## crystalline CdBr₂, layered structure, space group R-3m, 1 formula unit per primitive cell
r²SCAN-D4//rev-vdW-DF2 results
remark: the same calculation in rev-vdW-DF2 missed its lab check on differences between like compounds; melting and decomposition are ignored; the volume may be wrong, to judge by measurements
log₁₀(P_sat/Pa) at 25 °C: -15.2
log₁₀(P_sat/Pa) at 350 °C: -0.2
log₁₀(P_sat/Pa) at 400 °C: 0.8
log₁₀(P_sat/Pa) at 450 °C: 1.6
temperature for a sublimation pressure of 1 Torr: 755 K